Computed values

Within r²SCAN+D3(BJ), the (100) surface of K2MgGeS4 (C2) (3.5 Å film) is found to have an electron affinity χ of 3.2 eV.